Simulation summary

r2SCAN+rVV10 run on threefold-coordinated Ga atom with one dangling bond and three N neighbours, near the interface between SiO2 and the polar faces of Al0.25Ga0.75N, 0.6 Å into the Al0.25Ga0.75N from interface 1, the metal face, (0001), of Al0.25Ga0.75N against SiO2, total charge 0, reaction: among the atoms of Ga• + HCl, a step that breaks Ga-Cl, Ga-H, Ga-O and Cl-H and forms Al-Cl and O-H (remark: one path at one site in one model; a more direct path may be much lower; may include a change elsewhere in the stack; not checked against measurements) finished: Ea (forward) = 0.03 eV, barrier height for the reverse reaction = 0.96 eV